Simulation summary

At the r²SCAN with half a core hole level, an O atom (neighbours Ga at 1.85 Å (which has 4 O), Ga at 1.87 Å (4 O), Zn at 2.09 Å (3 O); 3.16 Å from the defect) at an O vacancy (charge 0; the missing O was bonded to 1 In, 1 Ga and 2 Zn; nearest metals Zn at 1.6 Å, Ga at 1.8 Å, Zn at 1.8 Å, In at 2.9 Å and Zn at 3.4 Å) in amorphous phase of In-Ga-Zn-O with 2:1:2 cation stoichiometry (remark: such values missed their lab check; a learned potential made the glass) shows a shift in the O K-edge absorption threshold with respect to the same atom without the defect of -0.53 eV and an O K-edge XANES centroid shift (same atom, with defect minus without) of -0.08 eV.

At the r²SCAN with a full core hole level, an O atom (neighbours Zn at 1.96 Å (which has 4 O), Ga at 1.99 Å (3 O), Zn at 2.00 Å (4 O), Zn at 2.09 Å (4 O); 3.05 Å from the defect) at an O vacancy (charge 0; the missing O was bonded to 1 In, 1 Ga and 1 Zn; nearest metals Ga at 1.5 Å, Zn at 1.7 Å, In at 2.4 Å, Zn at 3.2 Å and In at 3.7 Å) in amorphous In-Ga-Zn oxide (In:Ga:Zn = 5:1:6) (remark: such values missed their lab check; a learned potential made the glass) shows a shift in the O K-edge absorption threshold with respect to the same atom without the defect of -0.42 eV and an O K-edge XANES centroid shift (same atom, with defect minus without) of -0.07 eV.